{"formula": "a-SiO2 with 4.1 OH/nm²", "case": "reaction O-H* + O-Sb(OEt)2* → (O)2Sb(OEt)* + EtOH (later ligand exchange; following O-H* + Sb(OEt)3 → O-Sb(OEt)2* + EtOH; the grafted Sb is bonded to one O of the surface), 1.45 nm² cell", "xc": "r²SCAN+rVV10", "remark": "one patch of a glass that a learned potential made", "d(H–O) at the TS (bond formed) [angstrom]": 1.12, "d(Sb–O) at the TS (bond formed) [angstrom]": 2.51, "transition-state interatomic distance of the O–H bond broken in the reaction [angstrom]": 1.32, "transition-state interatomic distance of the Sb–O bond broken in the reaction [angstrom]": 2.10, "lower bound on the imaginary vibrational wavenumber of the transition state [1/cm]": 346}